First-principles data

Li2FeBr4 (Cmmm), neutral Li vacancy, 28-atom cell by r2SCAN+rVV10 → total spin moment ms of the cell 17 Bohr magnetons, maximum spin magnetic moment on a single atom 3.733 Bohr magnetons
monoclinic AgVF6 (C2/m, No. 12), v_{V}^{0} center, 32-atom supercell, elemental reference states by mBEEF (remark: doubtful: it includes the strain energy of another functional's geometry) → E_f 15.8 eV
tetragonal ordered Al0.75Ga0.25N (I-42m, No. 121) by r²SCAN → bulk modulus B0 208 GPa
hexagonal Tl3OAt (P6_3/mmc, No. 194), V_{At}^{0} center, calculated in a cell of 30 atoms by HSE (remark: doubtful) → total spin moment ms of the cell 1 Bohr magnetons
MAX-phase Mo2GaC (10-10), 5.3 Å slab by HISS (remark: doubtful: it includes the strain energy of another functional's geometry) → surface energy per unit area 2.7 J m-2
tetragonal Co4Pt5Cu (P4/mmm, No. 123) by HSE → net spin moment 1.0 μB/atom
rhombohedral Cu3Si2 (0001) (R-3m, No. 166), 9.8 Å slab by AM05 (remark: doubtful: it includes the strain energy of another functional's geometry) → surface energy per unit area 2.0 J m-2
monoclinic ordered Sn0.4Ge0.6S0.2Te0.5Se0.3 (Pm, No. 6) by optB86b-vdW → formation energy per atom -0.3 eV per atom